{"compound": "formation of the ReS₂⁺/S⁻ ion pair in electron collisions with free ReS₃ molecules", "method": "B2GP-PLYP-D3(BJ)//ωB97X-D3(BJ)", "remark": "not checked against measurements; spin-contaminated; a ground state's spin is unsure", "thermochemical threshold Eth(0 K) [eV]": 11.46}
{"compound": "polar orthorhombic (Pca21) HfO2 with Al on 12.5% of the cation sites and compensating vacancies on 3.12% of the O sites, with the dopants clustered on neighbouring sites", "system": "stress-free, Hf28Al4O62 cell, uniform polarization reversal through the tetragonal structure", "method": "LDA", "remark": "not checked against measurements; the tetragonal structure is distorted", "energy barrier to polarisation reversal, ΔEb [meV per formula unit]": 60.9, "energy difference between the reversed and initial states at fixed dopant positions [meV per formula unit]": 48.7, "half of the polarisation reversal 2P_s along the c-axis [μC/cm²]": 44.9}